First-principles data

SnWO4 [P21/c]; r²SCAN shifted to the HSE06 gap; absorption threshold for vertical transitions at α = 1 μm⁻¹: 3.20 eV; calculated blueshift of the absorption onset from the bandgap: 0.07 eV; absorption threshold for vertical transitions at α = 10 μm⁻¹: 3.47 eV; direct absorption coefficient at 589 nm: 0.00 per μm; limiting efficiency of a 0.5-micrometre-thick solar cell based on the direct absorption spectrum: 2.7 %
Li2YBiS4 [P2/m]; r²SCAN shifted to the HSE06 gap; absorption threshold for vertical transitions at α = 1 μm⁻¹: 3.14 eV; calculated blueshift of the absorption onset from the bandgap: 0.50 eV; absorption threshold for vertical transitions at α = 10 μm⁻¹: 3.65 eV; direct absorption coefficient at 589 nm: 0.00 per μm; limiting efficiency of a 0.5-micrometre-thick solar cell based on the direct absorption spectrum: 2.9 %
C10H20N4O4S [P-1]; r²SCAN+rVV10 shifted to the HSE06 gap; absorption threshold for vertical transitions at α = 1 μm⁻¹: 4.55 eV; calculated blueshift of the absorption onset from the bandgap: 0.01 eV; absorption threshold for vertical transitions at α = 10 μm⁻¹: 4.59 eV; direct absorption coefficient at 589 nm: 0.00 per μm; limiting efficiency of a 0.5-micrometre-thick solar cell based on the direct absorption spectrum: 0.0 %
K2Mo2O5(C2O4)2·2H2O [P21/c]; r²SCAN+U+rVV10 shifted to the HSE06 gap; absorption threshold for vertical transitions at α = 1 μm⁻¹: 4.16 eV; calculated blueshift of the absorption onset from the bandgap: 0.01 eV; absorption threshold for vertical transitions at α = 10 μm⁻¹: 4.66 eV; direct absorption coefficient at 589 nm: 0.00 per μm; limiting efficiency of a 0.5-micrometre-thick solar cell based on the direct absorption spectrum: 0.0 %
CaCrF5 [C2/c]; r²SCAN+U shifted to the HSE06 gap; absorption threshold for vertical transitions at α = 1 μm⁻¹: 6.87 eV; calculated blueshift of the absorption onset from the bandgap: 1.69 eV; absorption threshold for vertical transitions at α = 10 μm⁻¹: 8.53 eV; direct absorption coefficient at 589 nm: 0.00 per μm; limiting efficiency of a 0.5-micrometre-thick solar cell based on the direct absorption spectrum: 0.0 %
Ce2Te7O17Cl2 [P2/c]; r²SCAN shifted to the HSE06 gap; absorption threshold for vertical transitions at α = 1 μm⁻¹: 2.87 eV; calculated blueshift of the absorption onset from the bandgap: 0.12 eV; absorption threshold for vertical transitions at α = 10 μm⁻¹: 3.19 eV; direct absorption coefficient at 589 nm: 0.00 per μm; limiting efficiency of a 0.5-micrometre-thick solar cell based on the direct absorption spectrum: 6.2 %
C8H10I2 [C2/c]; r²SCAN+rVV10 shifted to the HSE06 gap; absorption threshold for vertical transitions at α = 1 μm⁻¹: 4.57 eV; calculated blueshift of the absorption onset from the bandgap: 0.20 eV; absorption threshold for vertical transitions at α = 10 μm⁻¹: 4.75 eV; direct absorption coefficient at 589 nm: 0.00 per μm; limiting efficiency of a 0.5-micrometre-thick solar cell based on the direct absorption spectrum: 0.0 %
K3CaHg2F9 [P-3m1]; r²SCAN shifted to the HSE06 gap; absorption threshold for vertical transitions at α = 1 μm⁻¹: 4.31 eV; calculated blueshift of the absorption onset from the bandgap: 0.35 eV; absorption threshold for vertical transitions at α = 10 μm⁻¹: 6.05 eV; direct absorption coefficient at 589 nm: 0.00 per μm; limiting efficiency of a 0.5-micrometre-thick solar cell based on the direct absorption spectrum: 0.0 %
LiCaBO3 [Pbca]; r²SCAN shifted to the HSE06 gap; absorption threshold for vertical transitions at α = 1 μm⁻¹: 7.54 eV; calculated blueshift of the absorption onset from the bandgap: 0.50 eV; absorption threshold for vertical transitions at α = 10 μm⁻¹: 8.06 eV; direct absorption coefficient at 589 nm: 0.00 per μm; limiting efficiency of a 0.5-micrometre-thick solar cell based on the direct absorption spectrum: 0.0 %
C15H12Ag2N4O6S [P-1]; r²SCAN+rVV10 shifted to the HSE06 gap; absorption threshold for vertical transitions at α = 1 μm⁻¹: 3.54 eV; calculated blueshift of the absorption onset from the bandgap: 0.07 eV; absorption threshold for vertical transitions at α = 10 μm⁻¹: 4.23 eV; direct absorption coefficient at 589 nm: 0.00 per μm; limiting efficiency of a 0.5-micrometre-thick solar cell based on the direct absorption spectrum: 0.5 %
hydrochlorothiazide form I (C7H8ClN3O4S2); r²SCAN+rVV10 shifted to the HSE06 gap; absorption threshold for vertical transitions at α = 1 μm⁻¹: 4.29 eV; calculated blueshift of the absorption onset from the bandgap: 0.02 eV; absorption threshold for vertical transitions at α = 10 μm⁻¹: 4.30 eV; direct absorption coefficient at 589 nm: 0.00 per μm; limiting efficiency of a 0.5-micrometre-thick solar cell based on the direct absorption spectrum: 0.0 %
RbK2Na3Br6 [C2/m]; r²SCAN+rVV10 shifted to the HSE06 gap; absorption threshold for vertical transitions at α = 1 μm⁻¹: 5.49 eV; calculated blueshift of the absorption onset from the bandgap: 0.02 eV; absorption threshold for vertical transitions at α = 10 μm⁻¹: 6.23 eV; direct absorption coefficient at 589 nm: 0.00 per μm; limiting efficiency of a 0.5-micrometre-thick solar cell based on the direct absorption spectrum: 0.0 %
NaTlCoCl4 [P21/m]; r²SCAN+U+rVV10 shifted to the HSE06 gap; absorption threshold for vertical transitions at α = 1 μm⁻¹: 4.46 eV; calculated blueshift of the absorption onset from the bandgap: 0.11 eV; absorption threshold for vertical transitions at α = 10 μm⁻¹: 5.51 eV; direct absorption coefficient at 589 nm: 0.00 per μm; limiting efficiency of a 0.5-micrometre-thick solar cell based on the direct absorption spectrum: 0.0 %
NaMgUCl6 [P-31c]; r²SCAN+U shifted to the HSE06 gap; absorption threshold for vertical transitions at α = 1 μm⁻¹: 3.27 eV; calculated blueshift of the absorption onset from the bandgap: 0.00 eV; absorption threshold for vertical transitions at α = 10 μm⁻¹: 3.62 eV; direct absorption coefficient at 589 nm: 0.00 per μm; limiting efficiency of a 0.5-micrometre-thick solar cell based on the direct absorption spectrum: 2.4 %
MgNiP2O7 [P-1]; r²SCAN+U shifted to the HSE06 gap; absorption threshold for vertical transitions at α = 1 μm⁻¹: 5.15 eV; calculated blueshift of the absorption onset from the bandgap: 0.05 eV; absorption threshold for vertical transitions at α = 10 μm⁻¹: 6.47 eV; direct absorption coefficient at 589 nm: 0.00 per μm; limiting efficiency of a 0.5-micrometre-thick solar cell based on the direct absorption spectrum: 0.0 %
Zn2SiO4 [Pnma]; r²SCAN shifted to the HSE06 gap; absorption threshold for vertical transitions at α = 1 μm⁻¹: 5.63 eV; calculated blueshift of the absorption onset from the bandgap: 0.95 eV; absorption threshold for vertical transitions at α = 10 μm⁻¹: 6.44 eV; direct absorption coefficient at 589 nm: 0.00 per μm; limiting efficiency of a 0.5-micrometre-thick solar cell based on the direct absorption spectrum: 0.0 %